Na7BiO6 [R3] by r²SCAN -> atomic volume 13.6 Å3/atom
Mg4SnSiO8 [I-4] by r²SCAN (remark: without LO-TO splitting) -> highest Γ-point phonon frequency 871 1/cm